{"formula": "XA-type Fe2CoSi", "case": "(110) slab, d_slab = 7.8 Å", "xc": "DFT-PBEsol", "surface energy per unit area [J m-2]": 2.59}
{"formula": "B2 ThSe", "case": "(110) slab, d_slab = 5.1 Å", "xc": "DFT-PBEsol", "surface energy per unit area [J m-2]": 1.08}
{"formula": "HfO2", "sg": "C2/m", "case": "(100) slab, d_slab = 7.7 Å", "xc": "OFR2", "remark": "doubtful: it includes the strain energy of another functional's geometry", "surface energy per unit area [J m-2]": 1.20}
{"formula": "Nb5Al", "sg": "Cmmm", "case": "(010) slab, d_slab = 13.6 Å", "xc": "BEEF-vdW", "remark": "doubtful: it includes the strain energy of another functional's geometry", "surface energy per unit area [J m-2]": 2.52}
{"formula": "Pb5SSe2Te2", "sg": "Immm", "case": "(010) surface, 9.3 Å film", "xc": "hybrid DFT (HSE06)", "surface energy per unit area [J m-2]": 0.18}
{"formula": "V4AuSiC2", "sg": "P-6m2", "case": "(11-20) slab, d_slab = 7.3 Å", "xc": "hybrid DFT (HSE06)", "remark": "doubtful: it includes the strain energy of another functional's geometry", "surface energy per unit area [J m-2]": 2.75}
{"formula": "MoCr4", "sg": "I4/m", "case": "(100) surface, 12.9 Å film", "xc": "DFT (r2SCAN)", "surface energy per unit area [J m-2]": 3.45}
{"formula": "BaAl2Ge2", "sg": "I4/mmm", "case": "(100) slab, d_slab = 4.3 Å", "xc": "vdW-DF2", "remark": "doubtful: it includes the strain energy of another functional's geometry", "surface energy per unit area [J m-2]": 0.61}
{"formula": "Hf2IrSi2", "sg": "P4/mbm", "case": "(100) surface, 12.4 Å film", "xc": "rev-vdW-DF2", "remark": "doubtful: it includes the strain energy of another functional's geometry", "surface energy per unit area [J m-2]": 2.24}
{"formula": "Ba5AgZn4", "sg": "P4/mmm", "case": "(110) slab, d_slab = 5.7 Å", "xc": "PET-OMAD-S (machine-learned potential)", "surface energy per unit area [J m-2]": 0.32}
{"formula": "Mg2Sn5", "sg": "P4/mbm", "case": "(100) slab, d_slab = 10.4 Å", "xc": "hybrid DFT (HSE06)", "remark": "doubtful: it includes the strain energy of another functional's geometry", "surface energy per unit area [J m-2]": 0.42}
{"formula": "HfCuSi2", "sg": "P4/nmm", "case": "(100) surface, 5.5 Å film", "xc": "hybrid DFT (HSE06)", "remark": "doubtful: it includes the strain energy of another functional's geometry", "surface energy per unit area [J m-2]": 2.16}
{"formula": "Pd3AsSe", "sg": "C2/m", "case": "(100) slab, d_slab = 15.3 Å", "xc": "OFR2", "remark": "doubtful: it includes the strain energy of another functional's geometry", "surface energy per unit area [J m-2]": 0.60}
{"formula": "Mg2Cd2STe3", "sg": "Cm", "case": "(010) surface, 4.4 Å film", "xc": "hybrid DFT (HSE06)", "surface energy per unit area [J m-2]": 0.26}
{"formula": "VGe2", "sg": "P6_222", "case": "(11-20) slab, d_slab = 6.3 Å", "xc": "BEEF-vdW", "remark": "doubtful: it includes the strain energy of another functional's geometry", "surface energy per unit area [J m-2]": 1.29}
{"formula": "NbCoGe", "sg": "Pnma", "case": "(010) slab, d_slab = 7.4 Å", "xc": "PET-OMat-S (machine-learned potential)", "surface energy per unit area [J m-2]": 2.29}
{"formula": "ZrNi3Ge2", "sg": "P6_3/mmc", "case": "(10-10) slab, d_slab = 10.3 Å", "xc": "DFT-PBEsol", "surface energy per unit area [J m-2]": 2.08}
{"formula": "Cd5S2Te3", "sg": "Imm2", "case": "(100) slab, d_slab = 6.6 Å", "xc": "PET-OMat-S+D3(BJ) (machine-learned potential)", "surface energy per unit area [J m-2]": 0.42}
{"formula": "PdAuIn4", "sg": "P4/mmm", "case": "(101) slab, d_slab = 7.4 Å", "xc": "HISS", "remark": "doubtful: it includes the strain energy of another functional's geometry", "surface energy per unit area [J m-2]": 0.78}
{"formula": "PtNi3Al4", "sg": "I4/mmm", "case": "(100) slab, d_slab = 6.2 Å", "xc": "DFT (r2SCAN)", "surface energy per unit area [J m-2]": 1.59}
{"formula": "La2In", "sg": "Pnma", "case": "(001) surface, 14.6 Å film", "xc": "DFT (r2SCAN)", "remark": "doubtful: it includes the strain energy of another functional's geometry", "surface energy per unit area [J m-2]": 0.94}
{"formula": "B1 ZrN", "case": "(110) slab, d_slab = 9.7 Å", "xc": "optB86b-vdW", "remark": "doubtful: it includes the strain energy of another functional's geometry", "surface energy per unit area [J m-2]": 2.94}
{"formula": "Pd2Se3", "sg": "Pbcn", "case": "(010) slab, d_slab = 9.8 Å", "xc": "DFT (r2SCAN)", "surface energy per unit area [J m-2]": 0.61}
{"formula": "Zr3NbN3", "sg": "Cmcm", "case": "(001) slab, d_slab = 9.2 Å", "xc": "PET-OMat-S (machine-learned potential)", "surface energy per unit area [J m-2]": 1.43}
{"formula": "PtGaS", "sg": "P21", "case": "(100) surface, 11.0 Å film", "xc": "r2SCAN+SOC", "remark": "doubtful: it includes the strain energy of another functional's geometry", "surface energy per unit area [J m-2]": 0.58}
{"formula": "Nb2Ni", "sg": "I4/mcm", "case": "(101) slab, d_slab = 11.4 Å", "xc": "r2SCAN+rVV10", "surface energy per unit area [J m-2]": 2.94}
{"formula": "Ag2ClF2", "sg": "Fddd", "case": "(001) slab, d_slab = 4.7 Å", "xc": "hybrid DFT (HSE06)", "remark": "doubtful: it includes the strain energy of another functional's geometry", "surface energy per unit area [J m-2]": 0.17}
{"formula": "AgBiOSe", "sg": "P4/nmm", "case": "(101) slab, d_slab = 7.3 Å", "xc": "MACE-MPA-0 (machine-learned potential)", "surface energy per unit area [J m-2]": 0.49}
{"formula": "TiTa2NbC4", "sg": "P4/mmm", "case": "(110) slab, d_slab = 4.4 Å", "xc": "DFT-PBEsol", "surface energy per unit area [J m-2]": 2.00}
{"formula": "LuYO4", "sg": "Cm", "case": "(010) slab, d_slab = 5.4 Å", "xc": "DFT (r2SCAN)", "surface energy per unit area [J m-2]": 1.59}
{"formula": "GaAlNAs", "sg": "Pmn2_1", "case": "(110) slab, d_slab = 12.6 Å", "xc": "DFT (LDA)", "remark": "doubtful: it includes the strain energy of another functional's geometry", "surface energy per unit area [J m-2]": 1.15}
{"formula": "KZnSb", "sg": "P-6m2", "case": "(11-20) slab, d_slab = 9.0 Å", "xc": "DFT-PBEsol", "surface energy per unit area [J m-2]": 0.48}